Simulation summary

r2SCAN with HSE06 band edges run on Mo3Si–BP (001) interface (remark: this method failed a lab check: a barrier's change between two contacts on one III–V crystal; this method failed a lab check: a barrier's change between two nitrides or other such compounds on Si or Ge) finished: φBn = 1.23 eV, φBp = 0.716 eV
r2SCAN+rVV10 with HSE06 band edges run on orthorhombic SrSn (111)/sulvanite-type Cu3VSe4 (110) interface (remark: this method failed a lab check: a barrier's change between two metals on one substrate) finished: φBn = 0.363 eV, φBp = 1.33 eV
r2SCAN+rVV10 with HSE06 band edges run on cubic LaMg (100)/rock-salt LiF (100) interface (remark: this method failed a lab check: a barrier's change between two metals on one substrate) finished: φBn = 4.28 eV, φBp = 7.57 eV
r2SCAN+rVV10 with HSE06 band edges run on P63/mmc Co(0001) on P21/c As2Se3(010) (remark: this method failed a lab check: a barrier's change between two metals on one substrate) finished: φBn = 1.11 eV, φBp = 0.856 eV
r2SCAN+rVV10 with HSE06 band edges run on pyrochlore Bi2Ir2O7 (111)/trigonal La2O2S (0001) interface (remark: this method failed a lab check: a barrier's change between two metals on one substrate) finished: φBn = 2.60 eV, φBp = 1.49 eV
r2SCAN+rVV10 with HSE06 band edges run on monolayer InSe on Cu(111) (remark: this method failed a lab check: a barrier's change between two contacts, against spectra) finished: φBn = 0.264 eV, φBp = 2.15 eV
r2SCAN+rVV10 with HSE06 band edges run on Pm-3m NiAl(110) on P4/nmm Ba2OTe(001) (remark: this method failed a lab check: a barrier's change between two metals on one substrate) finished: φBn = 1.07 eV, φBp = 1.35 eV
r2SCAN+rVV10 with HSE06 band edges run on Cu3Au (111) contact to monolayer phosphorene (remark: this method failed a lab check: a barrier's change between two contacts, against spectra) finished: φBn = 0.435 eV, φBp = 1.08 eV